DFT results

Q: What does r2SCAN give for Si5C2Ge3 (Cm)?
A: The DOS within ~0.2 eV of E$_{F}$ is 0.099 states/eV per atom.

Q: What does PBE give for the (11$\bar{2}$0) face of δ′-niobium nitride (P6$_{3}$/mmc, #194) (film 4.5 angstroms in thickness)?
A: The DOS within ~0.2 eV of E$_{F}$ is 0.768 states/eV per atom.